MnTi$_4$S$_8$ (P-3m1) by r²SCAN+rVV10 -> Drude plasma frequency 1.42 eV, v$_F$,rms 2.37 ×10⁵ m/s, ρλ 63.8 ×10⁻¹⁶ Ω m², minimum plasma frequency 0.40 eV, largest principal value of ω$_p$ 1.71 eV, resistivity × MFP along the best axis 44.3 ×10⁻¹⁶ Ω m²
Ba$_3$SiF (C2/m) by r²SCAN+rVV10 -> Drude plasma frequency 1.02 eV, v$_F$,rms 2.17 ×10⁵ m/s, ρλ 112 ×10⁻¹⁶ Ω m², minimum plasma frequency 0.90 eV, largest principal value of ω$_p$ 1.15 eV, resistivity × MFP along the best axis 86.3 ×10⁻¹⁶ Ω m²
La$_2$Ru$_{12}$Si$_7$ (P-6) by r²SCAN -> Drude plasma frequency 2.02 eV, v$_F$,rms 1.67 ×10⁵ m/s, ρλ 22.2 ×10⁻¹⁶ Ω m², minimum plasma frequency 1.37 eV, largest principal value of ω$_p$ 2.91 eV, resistivity × MFP along the best axis 11.6 ×10⁻¹⁶ Ω m²
PtRhTe$_4$ (P2/m) by r²SCAN+rVV10 -> Drude plasma frequency 4.36 eV, v$_F$,rms 8.19 ×10⁵ m/s, ρλ 22.9 ×10⁻¹⁶ Ω m², minimum plasma frequency 3.50 eV, largest principal value of ω$_p$ 4.81 eV, resistivity × MFP along the best axis 19.2 ×10⁻¹⁶ Ω m²
MgZn$_4$Ga$_4$ (I4/mmm) by r²SCAN -> Drude plasma frequency 9.53 eV, v$_F$,rms 13.1 ×10⁵ m/s, ρλ 7.50 ×10⁻¹⁶ Ω m², minimum plasma frequency 9.51 eV, largest principal value of ω$_p$ 9.55 eV, resistivity × MFP along the best axis 7.29 ×10⁻¹⁶ Ω m²
CuRuO$_4$ (P2$_1$/c) by r²SCAN+U -> Drude plasma frequency 1.72 eV, v$_F$,rms 2.24 ×10⁵ m/s, ρλ 44.0 ×10⁻¹⁶ Ω m², minimum plasma frequency 0.68 eV, largest principal value of ω$_p$ 2.27 eV, resistivity × MFP along the best axis 30.8 ×10⁻¹⁶ Ω m²
Mn$_2$Te$_3$ (C2/m) by r²SCAN+rVV10 -> Drude plasma frequency 2.82 eV, v$_F$,rms 5.22 ×10⁵ m/s, ρλ 35.2 ×10⁻¹⁶ Ω m², minimum plasma frequency 2.46 eV, largest principal value of ω$_p$ 3.17 eV, resistivity × MFP along the best axis 29.4 ×10⁻¹⁶ Ω m²
ordered Mg$_{0.5}$Zn$_{0.5}$ZrRh$_2$ (R-3m) by r²SCAN -> Drude plasma frequency 3.13 eV, v$_F$,rms 5.15 ×10⁵ m/s, ρλ 27.9 ×10⁻¹⁶ Ω m², minimum plasma frequency 3.12 eV, largest principal value of ω$_p$ 3.14 eV, resistivity × MFP along the best axis 27.8 ×10⁻¹⁶ Ω m²
MgPtZn (P-6m2) by r²SCAN -> Drude plasma frequency 7.32 eV, v$_F$,rms 11.0 ×10⁵ m/s, ρλ 10.3 ×10⁻¹⁶ Ω m², minimum plasma frequency 5.09 eV, largest principal value of ω$_p$ 8.20 eV, resistivity × MFP along the best axis 8.39 ×10⁻¹⁶ Ω m²
Mn$_4$CoRu (Cmmm) by r²SCAN -> Drude plasma frequency 3.95 eV, v$_F$,rms 3.89 ×10⁵ m/s, ρλ 13.1 ×10⁻¹⁶ Ω m², minimum plasma frequency 2.85 eV, largest principal value of ω$_p$ 4.71 eV, resistivity × MFP along the best axis 9.77 ×10⁻¹⁶ Ω m²
Sr2Pd2Cu15 (R-3m) by r²SCAN -> Drude plasma frequency 4.91 eV, v$_F$,rms 6.54 ×10⁵ m/s, ρλ 14.0 ×10⁻¹⁶ Ω m², minimum plasma frequency 4.59 eV, largest principal value of ω$_p$ 5.48 eV, resistivity × MFP along the best axis 11.7 ×10⁻¹⁶ Ω m²
PdInBi$_3$ (C2/m) by r²SCAN+rVV10 -> Drude plasma frequency 4.23 eV, v$_F$,rms 7.22 ×10⁵ m/s, ρλ 21.3 ×10⁻¹⁶ Ω m², minimum plasma frequency 3.49 eV, largest principal value of ω$_p$ 5.23 eV, resistivity × MFP along the best axis 15.1 ×10⁻¹⁶ Ω m²
YMgAuZn (F-43m) by r²SCAN -> Drude plasma frequency 5.50 eV, v$_F$,rms 7.02 ×10⁵ m/s, ρλ 12.3 ×10⁻¹⁶ Ω m²
NiZr$_6$N$_3$ (P2$_1$/m) by r²SCAN -> Drude plasma frequency 2.23 eV, v$_F$,rms 2.46 ×10⁵ m/s, ρλ 27.0 ×10⁻¹⁶ Ω m², minimum plasma frequency 1.54 eV, largest principal value of ω$_p$ 3.00 eV, resistivity × MFP along the best axis 16.1 ×10⁻¹⁶ Ω m²
Pt$_2$ZrAl (Pnma) by r²SCAN -> Drude plasma frequency 1.91 eV, v$_F$,rms 2.67 ×10⁵ m/s, ρλ 39.2 ×10⁻¹⁶ Ω m², minimum plasma frequency 1.70 eV, largest principal value of ω$_p$ 2.05 eV, resistivity × MFP along the best axis 35.9 ×10⁻¹⁶ Ω m²
Sc$_3$MgC (C2/m) by r²SCAN -> Drude plasma frequency 2.20 eV, v$_F$,rms 2.53 ×10⁵ m/s, ρλ 29.1 ×10⁻¹⁶ Ω m², minimum plasma frequency 1.59 eV, largest principal value of ω$_p$ 2.59 eV, resistivity × MFP along the best axis 24.1 ×10⁻¹⁶ Ω m²
Nb$_2$MoMn (Fm-3m) by r²SCAN -> Drude plasma frequency 5.74 eV, v$_F$,rms 7.13 ×10⁵ m/s, ρλ 11.2 ×10⁻¹⁶ Ω m², spin polarization of the current -51 %
CaLaCu (I4mm) by r²SCAN+rVV10 -> Drude plasma frequency 3.35 eV, v$_F$,rms 3.57 ×10⁵ m/s, ρλ 16.6 ×10⁻¹⁶ Ω m², minimum plasma frequency 2.97 eV, largest principal value of ω$_p$ 3.53 eV, resistivity × MFP along the best axis 15.1 ×10⁻¹⁶ Ω m²
B20 rhenium monosilicide by r²SCAN -> Drude plasma frequency 3.65 eV, v$_F$,rms 3.34 ×10⁵ m/s, ρλ 13.2 ×10⁻¹⁶ Ω m²
YMg$_4$Ir (Pmma) by r²SCAN -> Drude plasma frequency 3.59 eV, v$_F$,rms 4.53 ×10⁵ m/s, ρλ 19.1 ×10⁻¹⁶ Ω m², minimum plasma frequency 2.42 eV, largest principal value of ω$_p$ 4.32 eV, resistivity × MFP along the best axis 13.3 ×10⁻¹⁶ Ω m²
FeNb$_4$C$_2$S$_4$ (P2/m) by r²SCAN -> Drude plasma frequency 2.64 eV, v$_F$,rms 3.85 ×10⁵ m/s, ρλ 28.9 ×10⁻¹⁶ Ω m², minimum plasma frequency 1.26 eV, largest principal value of ω$_p$ 3.16 eV, resistivity × MFP along the best axis 21.0 ×10⁻¹⁶ Ω m²
CaP$_5$ (P2$_1$/m) by r²SCAN -> Drude plasma frequency 2.16 eV, v$_F$,rms 3.67 ×10⁵ m/s, ρλ 40.1 ×10⁻¹⁶ Ω m², minimum plasma frequency 0.93 eV, largest principal value of ω$_p$ 2.91 eV, resistivity × MFP along the best axis 22.2 ×10⁻¹⁶ Ω m²
Ca$_{12}$Zn$_6$Al (Im-3) by r²SCAN -> Drude plasma frequency 2.29 eV, v$_F$,rms 3.72 ×10⁵ m/s, ρλ 37.5 ×10⁻¹⁶ Ω m²
Hf$_3$Ge$_2$P (Immm) by r²SCAN -> Drude plasma frequency 4.26 eV, v$_F$,rms 6.34 ×10⁵ m/s, ρλ 18.1 ×10⁻¹⁶ Ω m², minimum plasma frequency 3.88 eV, largest principal value of ω$_p$ 4.69 eV, resistivity × MFP along the best axis 16.3 ×10⁻¹⁶ Ω m²
Hf3Zn (Pm-3m) by r²SCAN -> Drude plasma frequency 3.22 eV, v$_F$,rms 3.72 ×10⁵ m/s, ρλ 19.9 ×10⁻¹⁶ Ω m²
TlMnSeF$_2$ (P4/mmm) by r²SCAN -> Drude plasma frequency 5.16 eV, v$_F$,rms 9.51 ×10⁵ m/s, ρλ 19.1 ×10⁻¹⁶ Ω m², minimum plasma frequency 0.16 eV, largest principal value of ω$_p$ 6.32 eV, resistivity × MFP along the best axis 12.7 ×10⁻¹⁶ Ω m²
Ti$_2$IrAu (P4/mmm) by r²SCAN -> Drude plasma frequency 4.42 eV, v$_F$,rms 3.70 ×10⁵ m/s, ρλ 10.2 ×10⁻¹⁶ Ω m², minimum plasma frequency 2.97 eV, largest principal value of ω$_p$ 4.99 eV, resistivity × MFP along the best axis 7.94 ×10⁻¹⁶ Ω m²
Sc$_4$Ag$_3$Ga (P4/mmm) by r²SCAN -> Drude plasma frequency 4.04 eV, v$_F$,rms 4.26 ×10⁵ m/s, ρλ 13.6 ×10⁻¹⁶ Ω m², minimum plasma frequency 3.22 eV, largest principal value of ω$_p$ 4.39 eV, resistivity × MFP along the best axis 11.8 ×10⁻¹⁶ Ω m²
Ni3Cu (Pmmm) by r²SCAN -> Drude plasma frequency 6.24 eV, v$_F$,rms 3.78 ×10⁵ m/s, ρλ 6.93 ×10⁻¹⁶ Ω m², minimum plasma frequency 6.08 eV, largest principal value of ω$_p$ 6.51 eV, resistivity × MFP along the best axis 5.86 ×10⁻¹⁶ Ω m²
NbCuGa (I4/mmm) by r²SCAN -> Drude plasma frequency 3.81 eV, v$_F$,rms 4.49 ×10⁵ m/s, ρλ 15.9 ×10⁻¹⁶ Ω m², minimum plasma frequency 3.74 eV, largest principal value of ω$_p$ 3.85 eV, resistivity × MFP along the best axis 15.3 ×10⁻¹⁶ Ω m²
BiAlAsO$_6$ (P-31c) by r²SCAN -> Drude plasma frequency 2.72 eV, v$_F$,rms 3.75 ×10⁵ m/s, ρλ 26.7 ×10⁻¹⁶ Ω m², minimum plasma frequency 2.45 eV, largest principal value of ω$_p$ 3.18 eV, resistivity × MFP along the best axis 20.8 ×10⁻¹⁶ Ω m²
CaZrCo4P4 (P4/mmm) by r²SCAN -> Drude plasma frequency 3.64 eV, v$_F$,rms 4.71 ×10⁵ m/s, ρλ 18.4 ×10⁻¹⁶ Ω m², minimum plasma frequency 3.45 eV, largest principal value of ω$_p$ 3.73 eV, resistivity × MFP along the best axis 17.0 ×10⁻¹⁶ Ω m²